Simulation summary

C4H9NO2Se (space group P-1) | DFT (LDA) (remark: doubtful) | average electron effective mass: 2.52 m_0
Ga₂Al₄P₃Sb₃ (space group P4̄m2, No. 115), P4̄m2 configuration, 22% heteroatomic pairs | DFT-r2SCAN | average electron effective mass: 0.18 m_0
K₄Cu₂PSb (space group Amm2, No. 38) | DFT-PBEsol | average electron effective mass: 0.41 m_0
Al₅PBi₂Sb₂ (space group I4̄m2, No. 119) | N12 | average electron effective mass: 0.05 m_0
GaAlBP₃ (space group Cm, No. 8) | DFT-HSE06 | average electron effective mass: 0.34 m_0
GeTiO₃ (space group I4/m, No. 87) | DFT-PBEsol | average electron effective mass: 0.77 m_0
SrCo2NiF8 (space group P2/m) | HISS (remark: not the ground state; doubtful) | average electron effective mass: 2.99 m_0
Ca₄Mg₂As₂BiSb (space group Cm, No. 8) | DFT-PBEsol | average electron effective mass: 0.29 m_0
Pb₂ZnO₂Cl₂ (space group C2/m, No. 12), constrained to the Sn₂ZnO₂Cl₂ lattice | DFT-r2SCAN | average electron effective mass: 0.44 m_0
BaTiO₃ (space group Amm2, No. 38) | HISS+SOC | average electron effective mass: 0.80 m_0; vs experiment: BaTiO3 (P4mm): electron mass = 6.5 m_e (n-type)
H2TeNF5 (space group P21) | PBEsol+D3 | average electron effective mass: 1.00 m_0
CsNaInBi (space group R3m, No. 160) | DFT-r2SCAN | average electron effective mass: 0.35 m_0
dimorphite (As4S3) (space group Pnma) | r2SCAN+D3(BJ) | average electron effective mass: 1.00 m_0
C₁₀H₄N₄S₄ (space group P2₁/c, No. 14), at 4 GPa | r2SCAN+D3(BJ) | average electron effective mass: 2.29 m_0
Se (space group C2/c, No. 15), at 8 GPa | r2SCAN+D3(BJ) | average electron effective mass: 0.28 m_0
CCl₄ (space group Cmc2₁, No. 36) | HSE06+D3 | average electron effective mass: 2.98 m_0
C3H6Cl6Si3 (space group P-1) | rev-vdW-DF2 (remark: doubtful) | average electron effective mass: 3.17 m_0
Cs₄BeAsP (space group R3m, No. 160) | DFT-r2SCAN | average electron effective mass: 0.35 m_0
C₂H₅N₃O₃ (space group Cc, No. 9) | DFT (LDA) | average electron effective mass: 2.16 m_0
Cs₂H₂SSe (space group P1̄, No. 2) | AM05 | average electron effective mass: 0.38 m_0
2H delafossite CuAlO₂ | DFT-HSE06 | average electron effective mass: 0.67 m_0
C20H28Se4 (space group P-1), on the lattice of C20H28S4 | r2SCAN+D3(BJ) (remark: doubtful: the cell isn't fully relaxed) | average electron effective mass: 1.25 m_0
rhombohedral LaAlO₃, shear strain of +3.6% between the [11̄00] and [112̄0] directions | PBEsol+D3(BJ) | average electron effective mass: 0.65 m_0
MgHg₂ZnTe₄ (space group P4̄m2, No. 115), uniaxial strain ∥ [001]: -1% | DFT-HSE06 | average electron effective mass: 0.08 m_0
ZrTiPd₂Si₂ (space group R3m, No. 160), +2.4% equibiaxial strain in (112̄0) | r2SCAN+rVV10 (remark: doubtful) | average electron effective mass: 1.12 m_0
RbLiWO₄ (space group P6₃, No. 173) | TM | average electron effective mass: 0.62 m_0
C₈H₁₀N₁₄O₄ (space group P1̄, No. 2), -1% equibiaxial strain in (001) | r2SCAN+D3(BJ) (remark: doubtful) | average electron effective mass: 4.90 m_0
Al4SiC4 (space group P63mc) | r2SCAN-L | average electron effective mass: 0.34 m_0
Sr₂LuAsO₆ (space group C2/m, No. 12) | DFT-PBEsol | average electron effective mass: 0.40 m_0
Sb2S2Se (space group R3m) | vdW-DF | average electron effective mass: 0.21 m_0
MgMnMo2O8 (space group P2), +1% biaxial strain in the (010) plane | DFT-PBEsol (remark: doubtful) | average electron effective mass: 1.25 m_0
C6HCl2N3O6 (space group C2), at 1.5 GPa | HSE06+D3 (remark: doubtful) | average electron effective mass: 3.79 m_0